Calculated properties

amorphous InGaZnO4 of low density (5.53 g/cm³), O atom (bonded to 2 In and 2 Ga; 3.10 Å from the defect) at an O vacancy holding one H (charge +1; as H on metal; the missing O was bonded to 2 In and 1 Ga; nearest metals In at 2.0 Å, In at 2.2 Å, Ga at 2.9 Å, Ga at 3.1 Å and Zn at 3.2 Å); HSE06 on r²SCAN geometries (remark: such values missed their lab check; a learned potential made the glass); quadrupole coupling C_Q of ¹⁷O: 3.25 MHz
amorphous indium zinc oxide with an atomic In:Zn ratio of 2:1, O atom (bonded to 1 In and 3 Zn; 3.33 Å from the defect) at an O vacancy holding one H (charge +1; as H on metal; the missing O was bonded to 3 In and 1 Zn; nearest metals Zn at 2.2 Å, In at 2.2 Å, In at 2.3 Å, In at 2.3 Å and Zn at 3.4 Å); DFT-r2SCAN (remark: such values missed their lab check; a learned potential made the glass); quadrupole coupling C_Q of ¹⁷O: -1.30 MHz; field-gradient asymmetry η: 0.84
amorphous InGaZnO_x (In/Ga/Zn molar ratio 1/2/1), O atom (bonded to 2 Ga and 1 Zn; 2.61 Å from the defect) at interstitial H (charge +1; as a hydroxyl; nearest metals Zn at 2.4 Å, Zn at 2.5 Å, Zn at 2.7 Å, Ga at 3.1 Å and Ga at 3.1 Å); LAK on r²SCAN geometries (remark: such values missed their lab check; a learned potential made the glass); quadrupole coupling C_Q of ¹⁷O: 5.59 MHz
amorphous indium zinc oxide with an atomic In:Zn ratio of 1:3, O atom (bonded to 2 In and 2 Zn; to 2 In and 1 Zn without the defect; 3.36 Å from the defect) at an O vacancy (charge 0; the missing O was bonded to 1 In and 3 Zn; nearest metals Zn at 1.7 Å, In at 1.9 Å, Zn at 2.1 Å, Zn at 2.4 Å and Zn at 3.2 Å); DFT-r2SCAN (remark: such values missed their lab check; a learned potential made the glass; it may ionize in a larger cell; the sign means little, as η is near 1); quadrupole coupling C_Q of ¹⁷O: 4.10 MHz; field-gradient asymmetry η: 0.96